According to r2SCAN meta-GGA, Os9O10 in P-1, No. 2 has a crystal density of 14.26 g/cm3, an avg. NN distance r_NN of 1.986 Å, a unit-cell edge length a of 5.254 Å, a cell parameter along the b axis of 5.397 Å, a unit-cell parameter c of 8.329 Å and a mean bond length between the Os site and its 6 nearest neighbours of 2.252 Å.

At the HSE06 hybrid DFT level, YbTlF3 in Pm-3m, No. 221 shows an onset energy of strong light absorption (abs. coeff. 10/μm) of 5.825 eV, a reflectance R at λ = 589 nm of 6.976 %, a refractive index at 589 nm of 1.718, an imaginary refractive index (589 nm) of 0.000, a refractive index at 193 nm of 2.251 and an imaginary refractive index (193 nm) of 0.366.

At the DFT (PBEsol) level, AlB2-type PuB2 in P6/mmm, No. 191 (+1% uniaxial strain along [0001]) (remark: not the ground state) shows an average strain perpendicular to the loading direction of -0.267 %.

According to r2SCAN meta-GGA, TiZn2Al5 in C2/m (+1% biaxial strain in the (010) plane) has a density of states within about 0.2 eV of the Fermi energy of 0.307 states/eV per atom, an E(ε) − E(0) of 1.922 meV/atom and a half-trace of the in-plane stress tensor (compression negative) of 1.874 GPa.